Simulation summary

We ran vdW-DF2 on 2,2,6,6-tetramethyl-3,5-heptanedione (enol) adsorbed on bare W(110) (molecularly adsorbed at 0.67 per nm²) and found that its shortest bond from adsorbate O to surface W is 2.11 Å.